Computed values

Calculations on KLi2SbSeS3 (Cm, no. 8) with HSE06 (remark: doubtful: it includes the strain energy of another functional's geometry) yield an energy of mixing from KLi2SbSe4 and KLi2SbS4 in the I-42m structure of 2.735 meV/atom.